Calculated properties

compound; space group; system; theory; remark; V/N [Å³/atom]
orthorhombic AsB4NP2; Pmm2; -; HSE06+D3(BJ); -; 14
monoclinic RuSe4; C2/m; -1.5% biaxial strain in the (001) plane; r2SCAN+rVV10; -; 21
tetragonal Al3CuRu; I4mm; -; PBEsol; -; 14
RbVBr6; F-43m; -; PET-OMat-S (machine-learned potential); -; 38
tetragonal In2Nb3Zn; P4/mmm; at 9 GPa; PBEsol; -; 17
tetragonal Co2CuFe2Ga2Ni; P-4m2; -; PBEsol; -; 11
MnZnB; Cmmm; -; PBEsol; -; 11
SnHg3S4; P-43m; +1% biaxial strain in the (001) plane; HSE06; -; 28
YNiIn; P-62m; +1% biaxial strain in the (10-10) plane; PBEsol; -; 20
tetragonal Cu2MoPt3; P4/mmm; -0.5% biaxial strain in the (001) plane; r²SCAN; -; 14
triclinic Hg4SSeTe6Zn4; P1; +3.6% biaxial strain in the (001) plane; Stillinger-Weber (force field); -; 30
tetragonal MnPb4Se2Te3; I4mm; -1.2% biaxial strain in the (001) plane; r²SCAN; not the ground state; 30